{"compound": "CuOsCa₂O₆", "space_group": "Fm3̄m", "system": "on the lattice of LiOsCa2O6", "method": "GGA-PBE", "remark": "doubtful", "average DOS within approximately ±0.2 eV of the Fermi level [states/eV per atom]": 0.620, "spin polarization around the Fermi energy [%]": 55.53, "largest local magnetic moment (spin contribution) [Bohr magnetons]": 1.184}
{"compound": "CaZn₃O₄", "space_group": "Amm2", "method": "rigid-ion Morse (force field)", "B_0 [GPa]": 110}
{"compound": "BiIn₃PAs₃", "space_group": "Amm2", "method": "GGA-PBE", "cell volume per atom [Å^3/atom]": 31}
{"compound": "ZrTi₃Te₄P₂", "system": "two-dimensional (2D) nanosheet, +3% biaxial strain in its plane", "method": "GGA-PBEsol", "work function φ [eV]": 5.2}